With transition-state theory on r2SCAN+rVV10, we obtain for the reaction [C6H6N]* + HfCl4 → Cl* + [C6H6N]HfCl3 at a full inhibitor layer of aniline (bound by aniline + OH* → C6H6N* + H2O; 4.6 per nm²) on hydroxylated monoclinic HfO₂(1̄11) slab with a terminal OH density of 2.3 nm⁻² and a bridging OH density of 2.3 nm⁻² (1.31 nm² cell, gas at 10 Pa) (remark: not checked against measurements; a higher saddle may lie on the way; an unconfirmed saddle; with estimated vibrations) a log10 of the net rate per site in s⁻¹, ignoring competing reactions (150 °C) of -30.4, a log10 of the net rate per site in s⁻¹, ignoring competing reactions (250 °C) of -24.9 and a log10 of the net rate per site in s⁻¹, ignoring competing reactions (350 °C) of -21.1.